When neutral v_O (next to 2 Ge) in tetragonal SiGeO4 [No. 115] (24-atom simulation cell, with respect to the elemental phases) is calculated with SevenNet-0 (machine-learned potential) (remark: doubtful: it includes the strain energy of another functional's geometry), the energy of formation is 3.3 eV.
We ran rev-vdW-DF2 on neutral Mo_Ta (site 2 of 2) in orthorhombic Ta2TiMoS8 [No. 25] (24-atom simulation cell, with respect to the elemental phases) and found that its energy of formation is 0.5 eV.
When neutral P_i in orthorhombic ScAlPAs [No. 31] (32-atom simulation cell, with respect to the elemental phases) is calculated with PET-OMAD-S (machine-learned potential), the energy of formation is 0.8 eV.
We ran DFT-PBE on neutral v_Ag in rhombohedral Mg2AgCuSb2 [No. 160] (24-atom simulation cell, with respect to the elemental phases) and found that its energy of formation is 0.1 eV.
We ran SevenNet-0 (machine-learned potential) on neutral As_i in monoclinic Ta2Nb4AsP5 [No. 8] (36-atom simulation cell, with respect to the elemental phases) and found that its energy of formation is 2.7 eV.
We ran PBE+D3(BJ) on neutral Se_Sn in trigonal TaSnSe4 [No. 164] (24-atom simulation cell, with respect to the elemental phases) and found that its energy of formation is 1.4 eV.
When a neutral Sc vacancy (site 1 of 2) in Sc3InN4 [I4/mmm] (32-atom cell, from the pure elements) is calculated with DFT-r2SCAN (remark: doubtful: it includes the strain energy of another functional's geometry), the energy of formation is 9.8 eV.
When neutral v_Ca (next to 8 Al and 4 As) in tetragonal Ca2Al3As3 [No. 99] (32-atom simulation cell, with respect to the elemental phases) is calculated with DFT-r2SCAN, the energy of formation is 1.4 eV.
When neutral As_P (site 2 of 5) in trigonal Ga6P5As [No. 156] (36-atom simulation cell, with respect to the elemental phases) is calculated with DFT-PBEsol (remark: doubtful), the energy of formation is 0.2 eV.
When neutral v_Ge in tetragonal HfGeO4 [No. 88] (24-atom simulation cell, with respect to the elemental phases) is calculated with DFT-PBE, the energy of formation is 10.5 eV.
We ran DFT (LDA) on neutral v_O in tetragonal GeO2 (24-atom cell, Ge-rich growth conditions) and found that its energy of formation is 2.2 eV.
When neutral v_Ti (site 2 of 2) in hexagonal Ti4HgPbC2 [No. 187] (32-atom simulation cell, with respect to the elemental phases) is calculated with DFT-r2SCAN, the energy of formation is 4.5 eV.